Y3Sc2InN6 (Cm) | RPBE | calculated lowest direct bandgap: 1.019 eV
NaCl-type GaN | HSE06@PBE | calculated lowest direct bandgap: 3.436 eV; vs measured: GaN (P63mc): band gap = 3.4 eV (bulk)
GeSi3 (P3m1) | HSE06 | calculated lowest direct bandgap: 1.292 eV
GeSi3O8 (Cmmm), -0.8% biaxial strain in the (001) plane | TPSS | calculated lowest direct bandgap: 3.875 eV
YSc2InN4 (I4/mmm) | HSEsol | calculated lowest direct bandgap: 1.715 eV
hexagonal Na3P | PBEsol | calculated lowest direct bandgap: 0.426 eV
Ge3Sn (P-3m1) | PBE0 (remark: doubtful: the step to a band edge, which was taken from another method's bands, may not hold here) | calculated lowest direct bandgap: 0.493 eV
GaAl5N6 (P31m), (11-20) in-plane biaxial strain of +1% | PBEsol+D3 | calculated lowest direct bandgap: 3.598 eV
Ge3SiO8 (R-3), (0001) in-plane biaxial strain of +2.4% | HSE06 | calculated lowest direct bandgap: 2.848 eV
wurtzite AlP (P63mc) | GW (G₀W₀@LDA) | calculated lowest direct bandgap: 3.145 eV; vs measured: AlP (zincblende, F-43m): smallest direct gap = 3.62 eV (298 K)
Mg2TiSiO6 (R3) | HSE03 | calculated lowest direct bandgap: 5.043 eV
BaHfS3 (P4mm) | GW (G₀W₀@PBE) | calculated lowest direct bandgap: 1.804 eV